Computed values

Fe₄GdC [P6/mmm] / PBE+U / largest spin moment on one atom 7.070 μB
Al₂FeO₄ [Fd3̄m], +1.5% biaxial strain parallel to (001) / DFT-PBEsol / largest spin moment on one atom 3.459 μB / energy relative to the unstrained cell 2.896 meV/atom / mean in-plane stress, positive in tension 3.371 GPa
FeBiLaScO₆ [R3], +2.4% biaxial strain parallel to (0001) / DFT-PBE / largest spin moment on one atom 3.916 μB
FeCr₃Li₃O₈ [P1̄] / DFT-r2SCAN / largest spin moment on one atom 4.070 μB
LaAs₂FeO₆ [R3], constrained to the LaSb₂FeO₆ lattice / DFT-HSE06 / largest spin moment on one atom 4.186 μB
rutile FeF₂, (001) plane strained biaxially by +2%, remaining dimensions unchanged / rSCAN / largest spin moment on one atom 3.449 μB; vs measured: unstrained FeF2 (P42/mnm): ordered moment = 4 μB (for Fe, 23 K)
spinel Cr₂LiO₄, constrained to the LiMo₂O₄ lattice / DFT (LDA) / largest spin moment on one atom 2.373 μB
MnCo7 [P4/mmm], +4.5% uniaxial strain along [100], other dimensions held / DFT-PBEsol (remark: doubtful) / largest spin moment on one atom 2.438 μB / energy relative to the unstrained cell 15.04 meV/atom
FeV₃Ca₆O₁₂ [R32] / PBE+U / largest spin moment on one atom 3.730 μB
K6MnTe4 [P63mc], spins ferromagnetic / DFT-PBEsol / largest spin moment on one atom 4.148 μB
Au₂NiSrAs [P4/nmm] / DFT-PBE / largest spin moment on one atom 0.000 μB
Eu₆Mg₂₃C [Fm3̄m] / PBE+U / largest spin moment on one atom 6.750 μB